crystal & space group & case & theory & remark & result \\
\hline
FeNi7 & P-6m2, no. 187 & - & DFT-LDA & - & elastic constant C13 157.7 GPa; elastic constant C33 440.4 GPa; elastic constant C44 75.64 GPa; largest spin moment on one atom 2.672 μB; magnetocrystalline anisotropy (positive for an easy axis) -0.003 meV/atom; magnetocrystalline anisotropy per volume (positive for an easy axis) -0.049 MJ/m³ \\
InScAl2N4 & P3m1 & - & GGA-PBEsol & - & elastic constant C13 116.0 GPa; elastic constant C33 262.1 GPa; elastic constant C44 48.11 GPa; Poisson's ratio (Hill average) 0.330; longitudinal speed of sound in a polycrystal 7.493 km/s; transverse speed of sound in a polycrystal 3.772 km/s \\
Sn2TeO5 & P-421c, no. 114 & - & GGA-PBEsol & - & elastic constant C13 9.28 GPa; elastic constant C33 48.79 GPa; elastic constant C44 15.07 GPa; Poisson's ratio (Hill average) 0.202; longitudinal speed of sound in a polycrystal 2.785 km/s; transverse speed of sound in a polycrystal 1.703 km/s \\
Mn2Ti3GaS8 & R-3m & - & GGA-PBEsol & not the ground state & elastic constant C13 59.21 GPa; elastic constant C33 157.0 GPa; elastic constant C44 25.51 GPa; largest spin moment on one atom 3.775 μB; Poisson's ratio (Hill average) 0.332; longitudinal speed of sound in a polycrystal 5.724 km/s \\
Ru4Ni5 & I4/mmm, no. 139 & lattice parameters set to Ru4Ir5 values & r²SCAN & - & elastic constant C13 42.43 GPa; elastic constant C33 136.6 GPa; elastic constant C44 90.05 GPa; largest spin moment on one atom 0.891 μB; Poisson's ratio (Hill average) 0.181; longitudinal speed of sound in a polycrystal 4.342 km/s \\
MgSnCl6 & P312, no. 149 & - & r²SCAN & - & elastic constant C13 23.08 GPa; elastic constant C33 72.10 GPa; elastic constant C44 21.58 GPa; Poisson's ratio (Hill average) 0.261; longitudinal speed of sound in a polycrystal 4.538 km/s; transverse speed of sound in a polycrystal 2.580 km/s \\
BaPbCl4 & P4/mmm, no. 123 & - & r²SCAN & - & elastic constant C13 23.47 GPa; elastic constant C33 65.84 GPa; elastic constant C44 7.73 GPa; Poisson's ratio (Hill average) 0.352; longitudinal speed of sound in a polycrystal 3.491 km/s; transverse speed of sound in a polycrystal 1.668 km/s \\
TiRu3 & I4/mmm, no. 139 & - & GGA-PBEsol & - & elastic constant C13 227.2 GPa; elastic constant C33 356.9 GPa; elastic constant C44 144.2 GPa; Poisson's ratio (Hill average) 0.335; longitudinal speed of sound in a polycrystal 6.219 km/s; transverse speed of sound in a polycrystal 3.100 km/s \\